{"compound": "Au3Sb4Tb3", "space_group": "I-43d, #220", "system": "T/K = 600", "method": "r2SCAN meta-GGA", "lattice thermal conductivity [W/(m K)]": 0.71, "isotopically pure lattice thermal conductivity [W/(m K)]": 0.72, "lattice thermal conductivity in 100 nm grains [W/(m K)]": 0.55, "lattice thermal diffusivity [mm²/s]": 0.42, "isochoric heat capacity [MJ/(m³ K)]": 1.70, "heat capacity weighted anharmonic linewidth percent of frequency": 3.5}
{"compound": "BaMo3O10", "space_group": "P21/c, #14", "method": "r2SCAN meta-GGA", "largest Pockels coefficient [pm/V]": 0.00, "largest n3r [pm/V]": 0.00, "largest n3r over the permittivity along the field [pm/V]": 0.00}